Calculated properties

indium gallium zinc oxide (InGaZnO4) (space group R3m, #160) was studied in r²SCAN, where its volume equals 11.7 Å³/atom.
Within HSE12s, Sc2LiAlGa (space group Pmc2_1, #26) is found to have a volume of 19.8 Å³/atom.